DFT-HSE06 predicts that Be3CuS4 (P-43m, no. 215) (remark: doubtful: it includes the strain energy of another functional's geometry) has a mixing energy relative to BeS and CuS in the F-43m structure of 88.50 meV/atom.
DFT (LDA) gives BeCuS2 (P-4m2, no. 115) (remark: doubtful: it includes the strain energy of another functional's geometry) a mixing energy relative to BeS and CuS in the F-43m structure of 49.73 meV/atom.